Calculated properties

At the ωB97M-V without VV10//ωB97X-D3(BJ) level, gaseous SiCl3(OSiMe3) (name: trichloro(trimethylsiloxy)silane) shows an electric dipole moment of 2.42 D.
At the scalar-relativistic r²SCAN level, an isolated pair of neutral Xe and Tl atoms (lowest electronic state found, positive if the Tl end is positive) shows a μ at 0.4 Å separation of -1.80 D, a μ at 0.45 Å separation of 0.32 D, a μ at 0.5 Å separation of 0.21 D, a μ at 0.6 Å separation of -1.75 D, a μ at 0.7 Å separation of -0.60 D and a μ at 0.8 Å separation of 1.73 D.
According to ωB97M-V without VV10//ωB97X-D3(BJ), gaseous GaMe(dmae) (name: (2-dimethylaminoethoxo)(methyl)gallium) has an electric dipole moment of 4.90 D.
According to PBE0-D3(BJ), gaseous RhCp(CO)(PMe3) has a molecular dipole moment of 3.85 D, a HOMO eigenvalue of -5.14 eV, a calculated E_gap (HOMO-LUMO) of 4.72 eV, an E_ZPVE of 544.9 kJ mol⁻¹, an entropy at 298 K and standard pressure of 503 J/(mol K) and a harmonic frequency of the mode with the highest IR intensity of 2040 cm⁻¹.
At the scalar-relativistic r²SCAN level, an isolated neutral Li–Lu atom pair (lowest-energy state found, μ > 0 for Lu(δ+) polarity) shows a μ at 0.125 Å separation of -0.34 D, a μ at 0.15 Å separation of 0.23 D, a μ at 0.2 Å separation of 0.15 D, a μ at 0.25 Å separation of 0.19 D, a μ at 0.3 Å separation of 0.29 D and a μ at 0.35 Å separation of 0.40 D.
At the PBE0-D3(BJ) level, gaseous Cr(guan)3 (guan: N,N'-diisopropyl-2-dimethylamidoguanidinato) shows a molecular dipole moment of 0.37 D, a HOMO eigenvalue of -5.11 eV, a calculated E_gap (HOMO-LUMO) of 4.87 eV, an E_ZPVE of 2292.3 kJ mol⁻¹, an entropy at 298 K and standard pressure of 1078 J/(mol K) and a harmonic frequency of the mode with the highest IR intensity of 1576 cm⁻¹.
According to scalar-relativistic r²SCAN, an isolated pair of neutral Cr and Se atoms (lowest electronic state found, positive if the Se end is positive) has a μ at 2 Å separation of -4.15 D.
At the PBE0-D3(BJ) level, gaseous SiF3(NSi2H6) (NSi2H6: disilylamido) shows a molecular dipole moment of 2.11 D, a HOMO eigenvalue of -8.49 eV, a calculated E_gap (HOMO-LUMO) of 7.78 eV, an E_ZPVE of 176.4 kJ mol⁻¹, an entropy at 298 K and standard pressure of 415 J/(mol K) and a harmonic frequency of the mode with the highest IR intensity of 915 cm⁻¹.